{"formula": "Ti6CoCu(100) surface", "sg": "I4/mmm", "case": "d_slab = 8.4 Å", "xc": "r²SCAN", "avg. NN distance r_NN [Å]": 2.541, "film thickness measured between the outermost atomic centers [Å]": 6.290, "minimum interatomic distance [Å]": 2.357}
{"formula": "RhPt8Al2(001) surface", "sg": "C2/m", "case": "d_slab = 11.8 Å", "xc": "r²SCAN", "avg. NN distance r_NN [Å]": 2.604, "film thickness measured between the outermost atomic centers [Å]": 11.05, "minimum interatomic distance [Å]": 2.502}
{"formula": "CuTeSeCl", "sg": "P21/c", "case": "atomically thin sheet, 3 ML", "xc": "HSE06+D3", "avg. NN distance r_NN [Å]": 2.397, "z_max − z_min of the atomic positions [Å]": 13.56, "average layer spacing d_avg [Å]": 5.337}
{"formula": "titanium monotelluride", "sg": "P4/nmm", "case": "atomically thin sheet, 4 ML", "xc": "r2SCAN+D3(BJ)", "avg. NN distance r_NN [Å]": 2.804, "z_max − z_min of the atomic positions [Å]": 25.25, "average layer spacing d_avg [Å]": 7.051}
{"formula": "Sc4PdGa3(110) surface", "sg": "P4/mmm", "case": "d_slab = 7.0 Å", "xc": "r²SCAN", "avg. NN distance r_NN [Å]": 2.840, "film thickness measured between the outermost atomic centers [Å]": 5.055, "minimum interatomic distance [Å]": 2.644}
{"formula": "CoAl3", "sg": "P63/mmc", "case": "(0001) surface, 3.7 Å film", "xc": "r²SCAN", "avg. NN distance r_NN [Å]": 2.448, "film thickness measured between the outermost atomic centers [Å]": 2.519, "minimum interatomic distance [Å]": 2.376}
{"formula": "CaPdAuGa2", "case": "thin film exposing the (100) face, ca. 8 Å thick, in the ordered crystal's own setting, outermost Au sites occupied by Ag", "xc": "GGA-PBEsol", "avg. NN distance r_NN [Å]": 2.643, "z_max − z_min of the atomic positions [Å]": 6.679, "nearest-neighbor distance between a substituted site and the rest of the film [Å]": 2.604}
{"formula": "Heusler Rh2CuSn(110) surface", "sg": "Fm-3m", "case": "d_slab = 6.5 Å", "xc": "r²SCAN", "avg. NN distance r_NN [Å]": 2.619, "film thickness measured between the outermost atomic centers [Å]": 4.556, "minimum interatomic distance [Å]": 2.575}